Simulation summary

amorphous HfO2, one triplet O2 molecule, at one cell's bottleneck, in a ring of 4 Hf and 4 O atoms, centred 1.77 Å from the nearest atom of the undisturbed glass, closest contact O to O 2.09 Å
functional: r2SCAN+rVV10
remark: not checked against measurements; a learned potential made the glass; the search can miss sites where the gas takes an electron or reacts; for the intact gas, which may also react with the glass; the gas is partly an ion, which semilocal DFT favours; some of the gas's spin passes to the glass; a lower path may be missing
percolation barrier for permeation through the glass, measured from the free gas: 4.09 eV
diffusion energy barrier ΔE_diff (top of the easiest pathway through the glass, with the lowest-energy site as zero): 3.05 eV
ΔE_ZPE for the barrier to permeation: 0.05 eV

glassy La2Si2O7, one H2 molecule, at one cell's bottleneck, in a ring of 3 La, 1 Si and 4 O atoms, centred 1.73 Å from the nearest atom of the undisturbed glass, closest contact H to O 1.99 Å
functional: PBE0-D3(BJ) on r2SCAN+rVV10 geometries
remark: not checked against measurements; a learned potential made the glass; bonds of the glass change; a lower path may be missing
percolation barrier for permeation through the glass, measured from the free gas: 0.99 eV
diffusion energy barrier ΔE_diff (top of the easiest pathway through the glass, with the lowest-energy site as zero): 1.09 eV

glassy As2Se3, one H2 molecule
functional: r2SCAN+rVV10
remark: not checked against measurements; a learned potential made the glass; in some cells a lower path may be missing, or the top is approximate, as no saddle converged
median activation energy of permeability for 5 model cells (peak of the lowest-barrier path across the glass, gas-phase reference): 0.52 eV
permeation activation energy E_P including zero-point energy (highest point of the easiest path across the glass, gas-phase reference, 5-cell median): 0.61 eV
5-cell median of the bottleneck energy on the easiest diffusion path through the glass, relative to the most stable site: 0.59 eV
zero-point-corrected migration barrier (maximum along the most favorable pathway through the glass, referenced to the deepest site, median of 5 simulation cells): 0.62 eV

glassy Al3O3N, one N2 molecule, at one cell's bottleneck, in a ring of 5 Al, 1 N and 4 O atoms, centred 0.92 Å from the nearest atom of the undisturbed glass, closest contact N to O 2.19 Å
functional: rev-vdW-DF2 on r2SCAN+rVV10 geometries
remark: not checked against measurements; a learned potential made the glass; bonds of the glass change; for the intact gas, which may also react with the glass; the gas is partly an ion, which semilocal DFT favours; one of the path's saddles is unconfirmed, so the barrier may be too low
percolation barrier for permeation through the glass, measured from the free gas: 4.05 eV
diffusion energy barrier ΔE_diff (top of the easiest pathway through the glass, with the lowest-energy site as zero): 2.34 eV

amorphous HfAl2O5, one Ne atom
functional: r2SCAN+rVV10
remark: not checked against measurements; a learned potential made the glass; in some cells the top is approximate, as no saddle converged, or what the saddle joins is unconfirmed, or the barrier is only a lower bound for its path
median activation energy of permeability for 5 model cells (peak of the lowest-barrier path across the glass, gas-phase reference): 2.82 eV
permeation activation energy E_P including zero-point energy (highest point of the easiest path across the glass, gas-phase reference, 5-cell median): 2.87 eV
5-cell median of the bottleneck energy on the easiest diffusion path through the glass, relative to the most stable site: 2.34 eV
zero-point-corrected migration barrier (maximum along the most favorable pathway through the glass, referenced to the deepest site, median of 5 simulation cells): 2.35 eV

glassy TiSi2O6, one CH4 molecule, at one cell's bottleneck, in a ring of 4 Ti, 4 Si and 8 O atoms, centred 1.79 Å from the nearest atom of the undisturbed glass, closest contact H to O 2.20 Å
functional: r2SCAN+rVV10
remark: not checked against measurements; a learned potential made the glass; bonds of the glass change
percolation barrier for permeation through the glass, measured from the free gas: 1.80 eV
diffusion energy barrier ΔE_diff (top of the easiest pathway through the glass, with the lowest-energy site as zero): 2.15 eV
ΔE_ZPE for the barrier to permeation: 0.14 eV

a-SiO2 (normal density, bond-switching model), one HF molecule
functional: rev-vdW-DF2 on r2SCAN+rVV10 geometries
remark: not checked against measurements; the glass is a bond-switching model
median activation energy of permeability for 5 model cells (peak of the lowest-barrier path across the glass, gas-phase reference): 0.05 eV
5-cell median of the bottleneck energy on the easiest diffusion path through the glass, relative to the most stable site: 0.49 eV

glassy Sc2O3, one He atom, at one cell's bottleneck, in a ring of 3 Sc and 3 O atoms, centred 1.82 Å from the nearest atom of the undisturbed glass, closest contact He to O 2.01 Å
functional: PBE0-D3(BJ) on r2SCAN+rVV10 geometries
remark: not checked against measurements; a learned potential made the glass
percolation barrier for permeation through the glass, measured from the free gas: 1.67 eV
diffusion energy barrier ΔE_diff (top of the easiest pathway through the glass, with the lowest-energy site as zero): 1.06 eV

amorphous SiOCN with 11% H (modelled as Si40O40N18C10H14), one NO molecule, at one cell's bottleneck, in a ring of 8 Si, 2 C, 1 N and 5 O atoms, centred 1.96 Å from the nearest atom of the undisturbed glass, closest contact N to H 2.33 Å
functional: rev-vdW-DF2 on r2SCAN+rVV10 geometries
remark: not checked against measurements; the glass is a bond-switching model; the search can miss sites where the gas takes an electron or reacts
percolation barrier for permeation through the glass, measured from the free gas: 0.88 eV
diffusion energy barrier ΔE_diff (top of the easiest pathway through the glass, with the lowest-energy site as zero): 1.25 eV

borosilicate glass with four B to 15 Si (modelled as Si30B8O72), one NH3 molecule, at one cell's bottleneck, in a ring of 7 Si and 7 O atoms, centred 1.85 Å from the nearest atom of the undisturbed glass, closest contact H to O 2.01 Å
functional: r2SCAN+rVV10
remark: not checked against measurements; the glass is a bond-switching model; a lower path may be missing
percolation barrier for permeation through the glass, measured from the free gas: 0.54 eV
diffusion energy barrier ΔE_diff (top of the easiest pathway through the glass, with the lowest-energy site as zero): 1.59 eV
ΔE_ZPE for the barrier to permeation: 0.13 eV

glassy MgSiO3, one He atom, at one cell's bottleneck, in a ring of 1 Mg, 4 Si and 5 O atoms, centred 1.71 Å from the nearest atom of the undisturbed glass, closest contact He to O 2.12 Å
functional: r2SCAN on r2SCAN+rVV10 geometries
remark: not checked against measurements; a learned potential made the glass
percolation barrier for permeation through the glass, measured from the free gas: 1.05 eV
diffusion energy barrier ΔE_diff (top of the easiest pathway through the glass, with the lowest-energy site as zero): 0.97 eV

amorphous ZrSiO4, one Ne atom, at one cell's bottleneck, in a ring of 5 Zr, 4 Si and 9 O atoms, centred 2.06 Å from the nearest atom of the undisturbed glass, closest contact Ne to O 2.34 Å
functional: rev-vdW-DF2 on r2SCAN+rVV10 geometries
remark: not checked against measurements; a learned potential made the glass
percolation barrier for permeation through the glass, measured from the free gas: 0.96 eV
diffusion energy barrier ΔE_diff (top of the easiest pathway through the glass, with the lowest-energy site as zero): 0.85 eV

porous organosilicate glass (SiCOH) with two methyl groups to three Si (modelled as Si27C18O45H54), one NO molecule, at one cell's bottleneck, centred 2.87 Å from the nearest atom of the undisturbed glass, closest contact O to H 2.82 Å
functional: rev-vdW-DF2 on r2SCAN+rVV10 geometries
remark: not checked against measurements; the glass is a bond-switching model; the search can miss sites where the gas takes an electron or reacts; a lower path may be missing; the top is approximate, as no saddle converged
percolation barrier for permeation through the glass, measured from the free gas: -0.16 eV
diffusion energy barrier ΔE_diff (top of the easiest pathway through the glass, with the lowest-energy site as zero): 0.04 eV

amorphous GeSe2, one H2O molecule
functional: r2SCAN on r2SCAN+rVV10 geometries
remark: not checked against measurements; a learned potential made the glass; in some cells a lower path may be missing, or the top is approximate, as no saddle converged, or one of the path's saddles is unconfirmed, so the barrier may be too low
median activation energy of permeability for 5 model cells (peak of the lowest-barrier path across the glass, gas-phase reference): 0.21 eV
5-cell median of the bottleneck energy on the easiest diffusion path through the glass, relative to the most stable site: 0.58 eV

amorphous InGaZnO4, one Ar atom, at one cell's bottleneck, in a ring of 3 Ga, 1 In, 1 Zn and 5 O atoms, centred 1.09 Å from the nearest atom of the undisturbed glass, closest contact Ar to O 2.53 Å
functional: rev-vdW-DF2 on r2SCAN+rVV10 geometries
remark: not checked against measurements; a learned potential made the glass; bonds of the glass change; a lower path may be missing; the top is approximate, as no saddle converged
percolation barrier for permeation through the glass, measured from the free gas: 4.08 eV
diffusion energy barrier ΔE_diff (top of the easiest pathway through the glass, with the lowest-energy site as zero): 2.59 eV

glassy ZnSnO3, one H2O molecule, at one cell's bottleneck, in a ring of 3 Sn, 2 Zn and 5 O atoms, centred 1.67 Å from the nearest atom of the undisturbed glass, closest contact H to O 1.27 Å
functional: r2SCAN+rVV10
remark: not checked against measurements; a learned potential made the glass; bonds of the glass change; for the intact gas, which may also react with the glass
percolation barrier for permeation through the glass, measured from the free gas: 2.55 eV
ΔE_ZPE for the barrier to permeation: 0.08 eV